Calculated properties

- SrTiO3-based perovskite alloy with 1 La on the Sr sublattice and 1 Al on the Ti sublattice per 4 formula units, most stable arrangement found, (001)-oriented film, -3% in-plane biaxial strain, P2 symmetry, pseudocubic a ≤ b, monodomain, clamped-cell response at 0 K: LDA (remark: the same calculation in r2SCAN+rVV10 missed its lab check; for one orientation of the dopants; r2SCAN+rVV10 missed a lab check of how strain shifts anatase's soft mode; omits the quantum motion that keeps real SrTiO3 non-polar) out-of-plane induced polarization at 1 MV/cm (softer sense) 7.27 μC/cm², out-of-plane Wst at 1 MV/cm (softer field polarity) 3.50 J/cm³
- breakup of surface-bound SiF2I2 into surface-bound SiFI2 and F fragments on (021)-oriented, Si-terminated C49 TiSi2 (crystal axes chosen so that a < c < b): harmonic transition-state theory on RPBE//rev-vdW-DF2 (remark: the path may rise further; only an estimate, as no saddle converged) base-10 logarithm of the per-site reverse rate constant in s⁻¹ at 300 °C and unit coverages 2.8, log10 of the reaction probability per gas-surface collision at 300 °C -14.2
- 2H-AlN, substitutional Cl impurity at the N site, charge-state-specific ground-state geometry: DD-r2SCAN (remark: not checked against measurements) charge-state +1 relaxation volume, Fermi level pinned to the valence band edge 13.7 Å3, V_rel (q = +1, EF = CBM) 20.7 Å3, gradient of formation energy against tensile biaxial strain, (001) plane, charge +1, p-type limit (EF at VBM) -165 meV/%, lowest slope of formation energy vs. tensile strain among defect orientations, uniaxial stress along [100], charge +1, Fermi level at the valence band maximum -66 meV/%, formation energy change per unit tensile strain under [100] uniaxial stress, highest value over orientations, q = +1, EF at the valence band maximum -44 meV/%
- reaction Co(iPr-amd)2* → Co(CH3CH(CH3)NC(CH3)NC(CH3)CH3)(iPr-amd)* + H* on Co/Si-terminated CoSi(100), iPr-amd: N,N'-diisopropylacetamidinate: r2SCAN+rVV10//rev-vdW-DF2 (remark: the same calculation in rev-vdW-DF2 missed its lab check; the energy of spin polarization is rev-vdW-DF2's; may be bound too weakly, as this method favours another spin; the slab's lower magnetic state isn't used) apparent activation energy relative to the gas-phase reactant -3.15 eV
- diamond cubic Si (#227), Au interstitial defect, charge 0, spin 1/2, about Td symmetry, nucleus: Si with 4 Si at 2.35 to 2.36 Å, 4.55 Å from the atom with the most spin, mean of 12 alike: PBEsol on HSE06 geometries (remark: this charge is never the stable one; probably depends on the cell's size; the isotropic part lacks core polarization) isotropic part of the ²⁹Si hyperfine tensor -1.07 MHz, anisotropic HF interaction constant b for ²⁹Si (defined by A∥ = a + 2b) -0.76 MHz
- Si0.5Ge0.5(100), with OH on each dimer's Si and H on its Ge, on alternate sides of the row, after replacing 3.3 OH per nm² by F, 1.23 nm² slab cell: r2SCAN+rVV10 (remark: from a provisional projection; one random arrangement of the alloy) mean F-Si ICOHP for added F bonded to 1 Si -8.07 eV, mean BO(F–Si) by ICOBI, added F bonded to 1 Si 0.66
- reaction Rh(CO)4(g) → Rh(CO)3(g) + CO(g): PBE0-D3(BJ)//ωB97X-D3(BJ) (remark: not checked against measurements) dissociation energy at 0 K 1.05 eV
- Li2PtGa (F-43m), r2SCAN structure: r2SCAN+SOC vF (Fermi-surface average) 9.75 ×10⁵ m/s
- amorphous HfO2 on an amorphous Al2O3 substrate, O atom (bonded to 3 Al at 1.80 to 1.86 Å; 4.1 Å from the defect's centre; 2.8 Å into the amorphous Al2O3 from the interface) at interstitial H (charge -1; 0.1 Å into the amorphous HfO2 from the interface) in a stack: HSE06 ΔSCF (remark: atoms' shifts narrowly missed their lab check; one small model of the interface; includes a wider rearrangement of the stack) O 1s core-level shift relative to the same atom in the defect-free structure -0.11 eV
- pristine Ru(0001) against a methylated amorphous SiO2 model of SiOCH bearing 2.8 Si-CH3 and 1.4 OH groups per nm², initial uptake of tricarbonyl(2,3-dimethylbutadiene)ruthenium after the inhibitor butanal (100 Pa; a full layer wherever it stays), partial pressure of the precursor: 10 Pa: transition-state theory on rev-vdW-DF2//r2SCAN+rVV10 (no better than guessing on published processes) (remark: this method missed its lab check on sticking probabilities; first steps on ideal surfaces, not a film's selectivity; one patch of a glass that a learned potential made; the slab may have a lower form; this approach missed its lab check on selectivity; uptake on Ru(0001) may be too high; uptake on SiOCH may be too low) orders of magnitude by which uptake on Ru(0001) is faster than on SiOCH at 150 °C -3.6
- clean β-Ga2O3(010) surface, O atom (in C5H7O2; bonded to C, and to Ga of the surface; one of 2 alike) of reacted acetylacetone (enol) (split into C5H7O2 (on Ga) and H (on O)), at a coverage of 0.73/nm²: HSE06 ΔSCF on r2SCAN+rVV10 geometries (remark: its lab check passed, but had no case like this; the surface is metastable, as it has a lower form; other products may be lower) O 1s binding energy (referenced to the vacuum level of the adsorbate-free surface, calibrated to one measured line) 538.28 eV, EB(O 1s) − EB(substrate O 1s) 1.99 eV
- amorphous form of InGaZnO4, O atom (bonded to 2 In and 1 Zn; 3.53 Å from the defect) at an O vacancy holding one H (charge +1; as H on metal; the missing O was bonded to 2 Ga and 1 Zn; nearest metals Ga at 1.8 Å, Zn at 2.0 Å, Ga at 2.8 Å, Zn at 3.2 Å and In at 3.3 Å): r²SCAN (remark: not checked against measurements; a learned potential made the glass; without the cell's charged background, about 0.2 eV higher per unit of positive charge; with the core hole its sign may differ) O 1s XPS binding energy shift (initial-state approximation) referenced to the mean of all O sites in the defect-free film -0.22 eV, O 1s binding energy shift in the initial-state approximation, relative to the same atom without the defect 0.01 eV
- non-crystalline Al2O3 with 7.2 surface OH groups per square nanometer, reaction FC6H4NH2 → C6H5FN* + H* (by N-H scission), 1.11 nm² supercell, gas pressure 10 Pa: transition-state theory on HSE06-D3(BJ)//r2SCAN+rVV10 (remark: r2SCAN+rVV10 missed its lab check on sticking probabilities; one patch of a glass that a learned potential made; the product can fall back, so it assumes a further step that takes 1 s; the slab has a lower form; with estimated vibrations) log₁₀ of the net reaction rate per surface site (s⁻¹) at 150 °C, side reactions ignored -11.4, log₁₀ of the net reaction rate per surface site (s⁻¹) at 250 °C, side reactions ignored -10.4, log₁₀ of the net reaction rate per surface site (s⁻¹) at 350 °C, side reactions ignored -11.1, log₁₀ of the net reaction rate per surface site (s⁻¹) at 450 °C, side reactions ignored -11.6
- amorphous mixed oxide of indium, gallium and zinc in the atomic proportions 1:3:2, O atom (bonded to 1 In and 2 Ga; to 1 In, 2 Ga and 1 Zn without the defect; 1.55 Å from the defect) at an O vacancy (charge +2; the missing O was bonded to 2 In and 1 Ga; nearest metals Ga at 2.0 Å, Ga at 2.4 Å, In at 2.4 Å, In at 3.0 Å and Ga at 3.0 Å): r²SCAN (remark: not checked against measurements; a learned potential made the glass; includes a lasting rearrangement of the glass; without the cell's charged background, about 0.2 eV higher per unit of positive charge; with the core hole its sign may differ) O 1s XPS binding energy shift (initial-state approximation) referenced to the mean of all O sites in the defect-free film 0.77 eV, O 1s binding energy shift in the initial-state approximation, relative to the same atom without the defect 0.58 eV
- tetragonal ScCu2 (#139), cell and coordinates from the r²SCAN meta-GGA: LAK + Boltzmann transport with a constant mean free path (remark: not checked against measurements) transverse ordinary magnetoresistance Δρ/ρ0 (three-axis mean, B × mean free path = 100 T·nm) 0.49 %, transverse ordinary magnetoresistance Δρ/ρ0 (three-axis mean, B × mean free path = 1000 T·nm) 18 %, orbital contribution to the longitudinal magnetoresistance at Bλ = 100 T nm, averaged over x, y and z 0.21 %, orbital contribution to the longitudinal magnetoresistance at Bλ = 1000 T nm, averaged over x, y and z 10 %
- surface reaction MoF(ads) → Mo(ads) + F(ads) on Mo(321): optB88-vdW//rev-vdW-DF2 (remark: this method puts whole depositions too far uphill) surface reaction energy ΔE, each adsorbate in its own cell -0.21 eV
- clean TiN (100) facet, MoOCl4 adsorbed on a full inhibitor layer of bis(dimethylamino)dimethylsilane (bound by SiMe2(NMe2)2 → SiC4H12N* + C2H6N*; 1.1 per nm²), in-plane cell area 1.78 nm²: r2SCAN+rVV10 shortest chlorine–titanium distance, from the molecule to the surface 2.43 Å, nearest-neighbor distance from the molecule's O to inhibitor Si 1.81 Å, shortest oxygen–titanium distance, from the molecule to the surface 1.90 Å, precursor Mo height relative to the top of the undisturbed layer (highest heavy atom) -0.8 Å, net charge of the adsorbed molecule by Bader charge analysis -2.31 e
- titanium-doped ZrO2 in the polar Pca2_1 phase, Ti on 6.25% of cation sites, polar-phase (001) in-plane lattice, ε∥ = +2%, this phase in its lowest-energy epitaxial orientation, single quasirandom Zr30Ti2O64 supercell: r2SCAN+rVV10 ECN of Ti 5.4, d_mean(Ti), bond length 1.978 Å, ECN of Zr 6.5, d_mean(Zr), bond length 2.146 Å, ECN of O 3.2, d_mean(O), bond length 2.132 Å
- oxygen vacancy in amorphous indium–gallium–zinc oxide (In:Ga:Zn atomic ratio 10:1:1), structure 5, 177 atoms per cell, EF = EC, μ = ½E(O2): DD-PBE0 (remark: a learned potential made the glass; not checked against measurements) formation plus migration energy for long-range diffusion, from the lowest-energy site, charge state +2 2.98 eV
- beta-Si3N4 (P63/m), Ca on Si's site, charge -2, no free-carrier scattering, 1e20 defects/cm³, averaged over directions: HSE06 (partly with r2SCAN force constants) + T-matrix and Boltzmann transport (remark: the same calculation in r2SCAN missed its lab check on dopants that give free carriers; the defect's scattering is probably a little low; this method makes the pure crystal's conductivity far too high) κL (300 K, defect IFC perturbation only) 60.0 W m-1 K-1
- gaseous PH2(NEt2)⁺, doublet, cation of: (diethylamino)phosphine: ωB97X-D3(BJ) Hirshfeld charge on P 0.36 e, stockholder (Hirshfeld) charge on each H atom attached solely to the central P 0.06 e, net Hirshfeld charge on the diethylamide ligand 0.52 e, net Hirshfeld spin population at the P site 0.33, Hirshfeld spin population of each monatomic H ligand on the central P 0.04, spin population on the NEt₂ group from Hirshfeld partitioning 0.59
- the aqueous cleavage of the Si-O bond of Si(OH)3-OSiH3 (a cluster model of SiO2) by HCl, 3 further explicit waters, etchant at 1 mol/L, its parts already together, associative path: PBE0-D3(BJ)/SMD//B3LYP-D4 (remark: this method missed its lab check; a structure keeps a stray imaginary mode) relative Gibbs energy of the intermediate adduct (25 °C, separated reactants taken as zero) 78.6 kJ mol⁻¹
- one Mn atom on free-standing monolayer GaS with one S vacancy in the upper face: HSE06+rVV10 on r2SCAN+rVV10 geometries (remark: not checked against measurements; leaving the opening costs more) permeation barrier across the sheet, referenced to the lowest-energy site 2.28 eV
- a free-standing (111) film of 5 cation layers cut from monoclinic (P21/c) ZrO2, with 1 × (O replaced by 2 Cl) on each face per 49 Å² cell: r2SCAN+rVV10 (remark: not checked against measurements) specific surface energy (mean of both faces, relative to the crystal and free HCl and H2O at 0 K) 1.0 J m⁻², energy with respect to the bulk monoclinic (P21/c) phase and isolated HCl and H2O molecules at 0 K 308.5 meV per cation, ΔE per O → 2 Cl exchange vs. the bare slab (HCl in, H2O out, negative if favorable) -1.739 eV, absolute value of the vacuum-level discontinuity across the film 0.37 eV, change in ionization potential relative to the bare film (from the bulk VBM, averaged over both surfaces) 1.19 eV